Calculated properties

## Ca2LuWO6 (C2/m)
r2SCAN+U results
hole mass parallel to the c-axis: 3.3 mₑ
hole effective mass along [010]: 4.0 mₑ

## Ba8SbAs3Br4 (R-3m)
r2SCAN+rVV10 results
nearest-neighbour bond length d(Ba–As): 3.25 angstrom
nearest-neighbour bond length d(Ba–Sb): 3.35 angstrom
nearest-neighbour bond length d(Ba–Br): 3.45 angstrom

## MgPd4Au3 (I4/mmm)
r²SCAN results
average Bader volume per Mg atom: 5.4 Å³
average Bader volume per Pd atom: 16.8 Å³
average Bader volume per Au atom: 18.4 Å³

## VMnRuZn (F-43m)
r²SCAN results
volume per atom: 13.3 A^3/atom